Sr-Rh-Ga compound SrRh<sub>2</sub>Ga<sub>2</sub> [Fddd], (101) slab
functional: r2SCAN
surface energy: 1.2 J/m²